Computed values

r²SCAN run on MnBa2O4 [I4/mmm, #139] finished: net moment = 0.00 μB per atom
r²SCAN run on PdBaAs [P213, #198] finished: bulk modulus = 65 GPa
AMSET without the carriers' screening of phonons (r2SCAN's bands fitted to HSE06's, with spin-orbit coupling) run on Na3InO3 [P-1] finished: mobility of electrons at 900 K by AMSET = 6 cm²/(V s), peak power factor with electrons at 900 K by AMSET = 2.0 μW/(cm K²), Seebeck coefficient with 10¹⁹ electrons per cm³ at 900 K by AMSET = -323 μV/K, peak figure of merit with electrons at 900 K for an assumed lattice = 0.15, mobility of electrons at 900 K by AMSET along the second-best axis = 6 cm²/(V s), rate at which polar phonons scatter electrons in the pure crystal at 900 K = 625.2 per ps
an independent-particle absorption spectrum (r2SCAN, shifted to HSE06's gap) run on zinc orthostannate [R-3, #148] finished: calculated height of the onset of absorption above the band gap = 0.36 eV, birefringence at 589 nm = 0.024